DFT results

Fe₃CoPd₂ (space group P3m1) by PBEsol (remark: doubtful) => E_form 0.11 eV/atom
Ge₆SSe₃Te₂ (space group Pm) by PET-OMAD-S (machine-learned potential) => E_form -0.19 eV/atom
HfTi₆N₇ (space group C2/m) by r²SCAN => E_form -1.97 eV/atom
gallium bismide (space group R3̄m) by PBE => E_form 0.14 eV/atom
Ga₂SeS (space group P6̄m2) by SevenNet-0+D3(BJ) (machine-learned potential) => E_form -0.64 eV/atom
VHfCN (space group R3m) by rSCAN (remark: doubtful: it includes the strain energy of another functional's geometry) => E_form -1.21 eV/atom
NaAlNBr (space group R3m) by PBE+D3(BJ) => E_form -0.14 eV/atom
W₃SO₁₂ (space group Pmmm) by r²SCAN (remark: doubtful: it includes the strain energy of another functional's geometry) => E_form -1.66 eV/atom